Simulation summary

Task: estimate the r²SCAN result for intermetallic Mo2Rh3Ir3 (space group Pm).
Answer: number of electrons in occupied 4d states per Mo atom 5.1, normalized first moment of the occupied Mo 4d projected density of states about EF -3.58 eV, number of electrons in occupied 4d states per Rh atom 8.1, normalized first moment of the occupied Rh 4d projected density of states about EF -3.57 eV, number of electrons in occupied 5d states per Ir atom 7.8 and normalized first moment of the occupied Ir 5d projected density of states about EF -3.93 eV

Q: What does r²SCAN give for Ca3Ni2Rh2As4 (calcium nickel rhodium arsenide) (space group P-3m1)?
A: The number of electrons in occupied 3d states per Ni atom is 9.0, the normalized first moment of the occupied Ni 3d projected density of states about EF is -1.51 eV, the number of electrons in occupied 4d states per Rh atom is 8.4, the normalized first moment of the occupied Rh 4d projected density of states about EF is -2.87 eV, the number of electrons in occupied 4s states per As atom is 1.7 and the normalized first moment of the occupied As 4s projected density of states about EF is -11.50 eV.

Task: estimate the r²SCAN result for intermetallic Mg8Ir2Zn (space group C2/m).
Answer: number of electrons in occupied 5d states per Ir atom 8.8, normalized first moment of the occupied Ir 5d projected density of states about EF -2.29 eV, number of electrons in occupied 3d states per Zn atom 10 and normalized first moment of the occupied Zn 3d projected density of states about EF -7.38 eV

Task: estimate the r²SCAN result for La2HgO4 (lanthanum mercury oxide) (space group C2/m).
Answer: number of electrons in occupied 5d states per La atom 1.2, mean energy of the filled lanthanum 5d states measured from the valence band edge -1.86 eV, number of electrons in occupied 4f states per La atom 0.2, mean energy of the filled lanthanum 4f states measured from the valence band edge -0.93 eV, number of electrons in occupied 5d states per Hg atom 9.6 and mean energy of the filled mercury 5d states measured from the valence band edge -6.14 eV